Q: What does HISS give for interstitial H near the interface of amorphous Al2O3 on bixbyite In2O3(001) (2.6 Å into the bixbyite In2O3 from interface 2, bonded to 1 O at charge +1, bonded to 1 In at charge -1) (remark: one site in one model; a metastable level in HSE06; the same calculation in HSE06 missed its lab check)?
A: The 0/-1 transition level above the VBM of bixbyite In2O3 is 2.66 eV.